crystal & symmetry & method & remark & formation energy [eV/atom] & lab value \\
\hline
Ta8Ge3C & P422 & DFT-r2SCAN & - & -0.23 & - \\
Zn$_2$SnS$_4$ & I$\bar{4}$ & DFT-PBEsol & - & -0.61 & - \\
In2GaNSb2 & P3m1 & DFT (LDA) & - & 0.11 & - \\
SrIrRhB$_2$ & I$\bar{4}$m2 & DFT-PBEsol & - & -0.54 & - \\
Cu$_2$NiSiO$_4$ & P2/m & DFT-PBEsol & - & -1.34 & - \\
Y6NiPdAg4 & C2/m & r2SCAN+rVV10 & - & -0.41 & - \\
CrNbC2 & Pmm2 & DFT-r2SCAN & - & 0.03 & - \\
Hf$_2$SnNbO$_8$ & Cmm2 & DFT-PBEsol & - & -2.80 & - \\
Lu2InBiO6 & R3 & DFT-PBEsol & - & -2.46 & - \\
CdBe$_5$S$_4$Te$_2$ & P3m1 & SevenNet-0 (machine-learned potential) & - & -0.65 & - \\
CaCu2Si2N & I4/mmm & MS2 & doubtful: it includes the strain energy of another functional's geometry & -0.39 & - \\
Li2InAlS2Se2 & P1 & DFT-r2SCAN & - & -1.24 & - \\
ordered AlAs$_{0.8}$Sb$_{0.2}$ & I$\bar{4}$ & SCAN & doubtful: it includes the strain energy of another functional's geometry & -0.51 & - \\
SrMgAgSi$_2$ & I$\bar{4}$m2 & SG4 & - & -0.39 & - \\
NbCu$_3$ & I4/mmm & DFT (LDA) & - & 0.08 & - \\
Cs$_3$SeO$_4$F & P$\bar{4}$3m & DFT-r2SCAN & - & -1.83 & - \\
Sn$_2$Pb$_3$SeTe$_4$ & R3m & r2SCAN+rVV10 & - & -0.43 & - \\
SrCuLaSe$_3$ & P2$_1$/m & WC & doubtful: it includes the strain energy of another functional's geometry & -1.61 & - \\
Al$_4$N$_3$P & Cm & r2SCAN+D3(BJ)-ATM & - & -1.13 & - \\
ZnN6 & C2 & DFT (LDA) & doubtful: it includes the strain energy of another functional's geometry & 0.11 & ZnN6 (phase not stated): formation enthalpy = 52 kcal/mol (298.15 K) \\
AgCuO2 & Pmmm & DFT-HSE06 & doubtful: it includes the strain energy of another functional's geometry & -0.17 & - \\
TiVWSi6 & Fmm2 & optB88-vdW & doubtful: it includes the strain energy of another functional's geometry & -0.22 & - \\
PbSn$_2$ZnSe$_4$ & Cm & DFT-HSE06 & - & -0.53 & - \\
La$_3$Sc$_2$P$_4$As & Immm & DFT-r2SCAN & - & -1.65 & - \\
MgSnS$_2$ & P6$_3$mc & rVV10 & - & -1.00 & - \\
Mo$_2$Rh$_3$Ag$_3$ & Amm2 & DFT-PBEsol & - & 0.27 & - \\
ScAuZnIn & F$\bar{4}$3m & PET-OMAD-S (machine-learned potential) & - & -0.48 & - \\
LiCu2VS3Se & Cm & DFT-HSE06 & - & -0.87 & - \\
ordered MoSn$_{1.5}$Si$_{0.5}$ & Fmm2 & BEEF-vdW & - & 0.12 & - \\
InBiS3 & C2/m & r2SCAN+D3(BJ) & - & -0.60 & - \\
V$_3$CoIr$_2$ & C2/m & DFT-PBEsol & - & -0.39 & - \\
quaternary Heusler MnFeCoSi & - & DFT-r2SCAN & - & -0.32 & - \\